YSc3AlN5 [Cm, no. 8]
functional: DFT (LDA)
remark: doubtful: the gap is so narrow that the bands may be inverted
electron effective mass m*: 0.24 mₑ

CdZn4S5 [I-4m2], (100) surface, 5.9 Å film
functional: DFT-PBE
surface energy γ: 0.43 J/m2

perovskite BaSnO3, Li_Ba, 1-in-8 replacement
functional: PET-OMat-S (machine-learned potential)
ΔE_sub: 4.51 eV

SiO2 [I41/amd, no. 141], Ag_Si, 1-in-10 replacement
functional: DFT-PBEsol
cell parameter a: 3.586 Å
cell length c: 8.573 Å
doped-site bond distance d_avg, averaged over the 6 nearest neighbours: 1.983 Å
lattice volume change on a per-atom basis: 4.928 %

ZrCuSiAs [P4/nmm, no. 129], Nb_Zr, 1-in-8 replacement
functional: WC
remark: doubtful: it includes the strain energy of another functional's geometry
ΔE_sub: 1.29 eV

ordered Pt2Si0.5Ge0.5 [Cmmm, no. 65]
functional: DFT-PBE
density of states within about 0.4 eV of the Fermi energy: 0.275 states/eV per atom

α-GeTe [R3m], (11-20) surface, 12.7 Å film
functional: DFT-PBE
electron affinity: 4.10 eV
experiment: GeTe (R3m): electron affinity = 4.2 eV (2e+20 carriers per cm³, from Al-Al2O3-GeTe junction, tunnelling)

ordered Ga0.5Al0.5As [Cm, no. 8], (010)-oriented surface, d_slab = 4.0 Å
functional: DFT-PBEsol
ionization energy: 5.67 eV

W2Re, (001) film, about 13 Å thick ({110} on the underlying cubic axes), with Nb for the outermost W
functional: WC
DOS at E_F: 0.839 states/eV per atom

ordered Ga0.5Al0.5Sb [R3m, no. 160], Cd_Al, 1-in-7 replacement
functional: DFT-PBEsol
ΔE_sub: 0.74 eV

BeBrCl [Ima2]
functional: HSE06@PBE
calculated band gap: 7.01 eV

Hf2TiCN2 [P-3m1], (10-10) surface, 8.3 Å film
functional: MS2
density of states within about 0.2 eV of the Fermi energy: 0.420 states/eV per atom

Ag2In5 [C2/m, no. 12]
functional: DFT-PBEsol
density of states within about 0.2 eV of the Fermi energy: 0.390 states/eV per atom
G_H: 5.03 GPa
Young's modulus E in the Hill approximation: 14.64 GPa
Poisson's ratio (Hill): 0.455
longitudinal wave speed c_L in a polycrystal: 2.696 km s⁻¹
transverse elastic wave velocity in the polycrystal: 0.771 km s⁻¹

ZrNb3B8 [P6/mmm, no. 191], B_i⁰, 24-site supercell
functional: revPBE+SOC
density of states within about 0.4 eV of the Fermi energy: 0.292 states/eV per atom

ordered Na0.5Li0.5Cl [P4/mmm, no. 123]
functional: DFT-r2SCAN
V/N: 19.6 Å³/atom

Li3Cu2O4 [C2/m], Ni substituting for Cu, 16.7% Ni
functional: DFT-PBE
remark: doubtful
near-E_F spin polarization: 19.77 %
net spin magnetization integrated over the cell: 2.225 Bohr magnetons